At the r2SCAN molecular dynamics level, the Si PKA in Si2N2O (sinoite-type, a > b > c, 3 N + 1 O coordinated site, 200 atoms, T = 0 K, PKA direction [-1 0.3 -0.33], 23° off the closest bond, passing 0.6 Å from the O atom 1.5 Å ahead, one run with a 32.6 eV recoil) shows a minimum O–Si pair separation r_min attained in the simulation box of 1.17 angstrom and a closest approach between any two silicon atoms in the cell of 2.35 angstrom.